First-principles data

1. BaCu5P2Zn (space group P4/mmm): DFT (r2SCAN) electrons per atom (filled shells, Ba 5p) 6.0, band centre from the Fermi level (filled shells, Ba 5p) -13.88 eV, electrons per atom (filled shells, Cu 3d) 9.8, band centre from the Fermi level (filled shells, Cu 3d) -3.40 eV, electrons per atom (filled shells, Zn 3d) 10, band centre from the Fermi level (filled shells, Zn 3d) -7.68 eV
2. C14H16F2O2 (space group P-1): r2SCAN+rVV10 electrons per atom (filled shells, C 2p) 2.8, band centre from the valence band top (filled shells, C 2p) -4.51 eV, electrons per atom (filled shells, H 1s) 0.7, band centre from the valence band top (filled shells, H 1s) -5.10 eV, electrons per atom (filled shells, O 2p) 4.5, band centre from the valence band top (filled shells, O 2p) -3.66 eV
3. Ti4NbMn5 (space group P4/mmm): DFT (r2SCAN) electrons per atom (filled shells, Ti 3d) 3.0, band centre from the Fermi level (filled shells, Ti 3d) -1.75 eV, electrons per atom (filled shells, Nb 4d) 4.3, band centre from the Fermi level (filled shells, Nb 4d) -2.59 eV, electrons per atom (filled shells, Mn 3d) 5.9, band centre from the Fermi level (filled shells, Mn 3d) -1.86 eV
4. Ba2CaWN4 (space group Pmmn): DFT (r2SCAN) electrons per atom (filled shells, Ba 5p) 5.9, band centre from the valence band top (filled shells, Ba 5p) -12.21 eV, electrons per atom (filled shells, W 5d) 3.7, band centre from the valence band top (filled shells, W 5d) -3.34 eV, electrons per atom (filled shells, N 2p) 4.4, band centre from the valence band top (filled shells, N 2p) -1.99 eV
5. B2MgRh2 (space group Fddd): DFT (r2SCAN) electrons per atom (filled shells, Rh 4d) 8.3, band centre from the Fermi level (filled shells, Rh 4d) -3.75 eV, electrons per atom (filled shells, B 2p) 2.4, band centre from the Fermi level (filled shells, B 2p) -4.09 eV
6. LaO6PaRa2 (space group C2/m): DFT (r2SCAN) electrons per atom (filled shells, La 5d) 1.3, band centre from the valence band top (filled shells, La 5d) -2.20 eV, electrons per atom (filled shells, La 4f) 0.3, band centre from the valence band top (filled shells, La 4f) -1.21 eV, electrons per atom (filled shells, Pa 6d) 1.8, band centre from the valence band top (filled shells, Pa 6d) -2.58 eV
7. Cu2InSc8 (space group C2/m): DFT (r2SCAN) electrons per atom (filled shells, Sc 3d) 1.9, band centre from the Fermi level (filled shells, Sc 3d) -1.14 eV, electrons per atom (filled shells, Cu 3d) 9.6, band centre from the Fermi level (filled shells, Cu 3d) -3.51 eV, electrons per atom (filled shells, In 5s) 1.3, band centre from the Fermi level (filled shells, In 5s) -5.79 eV
8. Cd2F9K3Pb (space group P-3m1): DFT (r2SCAN) electrons per atom (filled shells, Cd 4d) 9.9, band centre from the valence band top (filled shells, Cd 4d) -6.13 eV, electrons per atom (filled shells, F 2p) 5.8, band centre from the valence band top (filled shells, F 2p) -2.98 eV
9. Ba2Pd4InSn (space group P-3m1): DFT (r2SCAN) electrons per atom (filled shells, In 5p) 2.3, band centre from the Fermi level (filled shells, In 5p) -2.47 eV, electrons per atom (filled shells, Sn 5s) 1.5, band centre from the Fermi level (filled shells, Sn 5s) -7.73 eV, electrons per atom (filled shells, Sn 5p) 3.1, band centre from the Fermi level (filled shells, Sn 5p) -2.67 eV
10. Ru2ScSn2 (space group Pmmn): DFT (r2SCAN) electrons per atom (filled shells, Sn 5p) 2.6, band centre from the Fermi level (filled shells, Sn 5p) -3.24 eV
11. KO5TeV (space group P2_1/c): DFT (r2SCAN) electrons per atom (filled shells, K 3p) 6.0, band centre from the valence band top (filled shells, K 3p) -10.83 eV, electrons per atom (filled shells, V 3d) 3.0, band centre from the valence band top (filled shells, V 3d) -2.88 eV, electrons per atom (filled shells, Te 5s) 1.4, band centre from the valence band top (filled shells, Te 5s) -7.91 eV
12. Mo2ScY (space group P4mm): DFT (r2SCAN) electrons per atom (filled shells, Y 4d) 2.2, band centre from the Fermi level (filled shells, Y 4d) -1.33 eV, electrons per atom (filled shells, Sc 3d) 1.7, band centre from the Fermi level (filled shells, Sc 3d) -1.29 eV, electrons per atom (filled shells, Mo 4d) 5.3, band centre from the Fermi level (filled shells, Mo 4d) -2.02 eV
13. AsNV3 (space group Cmcm): DFT (r2SCAN) electrons per atom (filled shells, N 2p) 4.1, band centre from the Fermi level (filled shells, N 2p) -6.16 eV
14. CsF6HgIr (space group P312): DFT (r2SCAN) electrons per atom (filled shells, F 2p) 5.6, band centre from the valence band top (filled shells, F 2p) -5.00 eV
15. BaGa2O4 (space group Cmc2_1): DFT (r2SCAN) electrons per atom (filled shells, O 2p) 5.1, band centre from the valence band top (filled shells, O 2p) -1.52 eV
16. Rb2ZrAs2S6 (space group P-3): r2SCAN+rVV10 electrons per atom (filled shells, S 3p) 4.7, band centre from the valence band top (filled shells, S 3p) -1.93 eV